First-principles data

formula	space group	functional	formation energy from the elements [eV atom⁻¹]
AlRu₂La₂	Immm, orthorhombic	r2SCAN	-0.40
HfH₂P₂O₆	P-3m1, trigonal	r2SCAN	-2.33
AlSc₂F₉	P-3m1, trigonal	r2SCAN	-4.12
AlInNi₄Tm₂	Pmm2, orthorhombic	PBEsol	-0.53
cubic BiKO₃	Pn-3, cubic	r2SCAN	-1.28
Ac₃AlBaTe₃	Pm-3m, cubic	r²SCAN+rVV10	-1.48
ThCO	C2/m, monoclinic	r²SCAN+D4	-2.21
PdBaH	Cmcm, orthorhombic	r2SCAN	-0.44
RuGdP	P4/nmm, tetragonal	r2SCAN	-1.09
NaCl-type ThGe	-	r2SCAN	-0.91
PbRh₃Ge₂	P2₁/c, monoclinic	r2SCAN	-0.45
Rb2HfO3	Pnma	HSE06	-2.52
LaOSe	Cmce, orthorhombic	r2SCAN	-2.84
W₂BiKO₈	C2/c, monoclinic	r2SCAN	-2.19
CrMoO6	Pm	r²SCAN+U	-1.66
inverse perovskite InTi₃N	-	PBE	-0.86
NaSrAlTeO6	F-43m	r2SCAN	-2.28
UPd₃S₄	Pm-3n, cubic	r²SCAN+rVV10	-0.98
Sn₄PtIr₃Ba₂	P4mm, tetragonal	PBE	-0.51
Sr₂TeF₂	I4/mmm, tetragonal	r²SCAN+rVV10	-3.38
YPd2Cu2Ag	Imm2	r2SCAN	-0.49
Cs2CaF4	I4/mmm	r2SCAN	-3.49
RhTi₂	I4/mmm, tetragonal	r2SCAN	-0.67
Ir₄AcB₄	P-1, triclinic	r2SCAN	-0.61